Computed values

When AlIn on amorphous ZrO2 is calculated with r2SCAN with HSE06 band edges (remark: a learned potential made the glass; doubtful), the hole barrier is 4.238 eV.

We ran r2SCAN+rVV10 on the Pd(111)–Y2Si2O7(110) (thortveitite structure) interface (remark: this method failed a lab check: a work of adhesion's change between two substrates) and found that its work of separation is 1.09 J/m², its work of adhesion (at most twice the metal's surface energy) is 1.09 J/m² and its contact angle is 115 degrees.